- monoclinic Pb3BeS4 (C2/m): r2SCAN meta-GGA static εr 33.5